Calculations on ZrTi3Nb2N6 (space group P4/mmm) (+4.5% uniaxial strain along [100], other dimensions held) with LDA yield a density of states within about 0.4 eV of the Fermi level of 0.481 states/eV per atom.

Calculations on monoclinic VMo3C2 (space group Pc, no. 7) (+1% isotropic strain within the (001) plane) with LDA yield a density of states within about 0.4 eV of the Fermi level of 0.584 states/eV per atom.

With PBE, we obtain for tetragonal Fe8Co7Ni (space group P4/mmm, no. 123) ((001)-plane biaxial strain: -3%, cell clamped out of plane) a density of states within about 0.4 eV of the Fermi level of 0.849 states/eV per atom, a spin polarisation near the Fermi level of -58.69 %, a largest spin moment on one atom of 2.729 μB and a mean in-plane stress, positive in tension of -14.02 GPa.

With PBE+D3, we obtain for tetragonal In3GaN2As2 (space group P-4m2, no. 115) a density of states within about 0.4 eV of the Fermi level of 0.172 states/eV per atom.

Calculations on orthorhombic NbVO4 (space group Pmn21, no. 31) ([010] axis strained uniaxially by +0.75%) with PBEsol yield a density of states within about 0.4 eV of the Fermi level of 0.443 states/eV per atom, a spin polarisation near the Fermi level of 64.89 %, a largest spin moment on one atom of 1.597 μB, an energy relative to the unstrained cell of 0.234 meV/atom and a uniaxial stress, positive in tension of 0.942 GPa.

Calculations on trigonal Pb3Si5C4 (space group P3m1, no. 156) with PBEsol yield a density of states within about 0.4 eV of the Fermi level of 0.201 states/eV per atom.

Calculations on orthorhombic Co3Ni5B4 (space group Amm2, no. 38) (-3% isotropic strain within the (001) plane) with PBE yield a density of states within about 0.4 eV of the Fermi level of 0.854 states/eV per atom, a spin polarisation near the Fermi level of -24.80 %, a largest spin moment on one atom of 0.812 μB, an energy relative to the unstrained cell of 23.74 meV/atom and a mean in-plane stress, positive in tension of -14.67 GPa.

With PBE, we obtain for orthorhombic TaV2WO8 (space group Cmm2, no. 35) (constrained to the TaNb2WO8 lattice) a density of states within about 0.4 eV of the Fermi level of 0.409 states/eV per atom, a spin polarisation near the Fermi level of 32.82 % and a largest spin moment on one atom of 1.657 μB.

With BLYP, we obtain for tetragonal MnCoS (space group P4/nmm, no. 129) a density of states within about 0.4 eV of the Fermi level of 0.709 states/eV per atom, a spin polarisation near the Fermi level of -12.79 % and a largest spin moment on one atom of 3.388 μB.

With LDA, we obtain for Bi2Se (space group P-3m1) a density of states within about 0.4 eV of the Fermi level of 0.430 states/eV per atom.

With LDA, we obtain for Nb2Ti6Si7Ge (space group Pmmm) (+2.25% shear strain between [100] and [010]) a density of states within about 0.4 eV of the Fermi level of 0.618 states/eV per atom.

Calculations on monoclinic Si (space group C2/m, no. 12) (under 10 GPa pressure) with LAK yield a density of states within about 0.4 eV of the Fermi level of 0.322 states/eV per atom and an enthalpy relative to the Pm-3m structure of -22.11 meV/atom.

With LDA, we obtain for trigonal NbSeTe (space group P3m1, no. 156) (-2.4% isotropic strain within the (0001) plane) a density of states within about 0.4 eV of the Fermi level of 0.782 states/eV per atom.

Calculations on TiMn6Al3As3 (space group P-6m2) with PBEsol yield a density of states within about 0.4 eV of the Fermi level of 0.703 states/eV per atom, a spin polarisation near the Fermi level of 12.10 % and a largest spin moment on one atom of 1.987 μB.

Calculations on siegenite (CoNi2S4) (under 4 GPa pressure) with r2SCAN yield a density of states within about 0.4 eV of the Fermi level of 0.450 states/eV per atom.

With optB88-vdW, we obtain for monoclinic CrVPt2Cd2 (space group Cm, no. 8) a density of states within about 0.4 eV of the Fermi level of 0.921 states/eV per atom and a largest spin moment on one atom of 3.492 μB.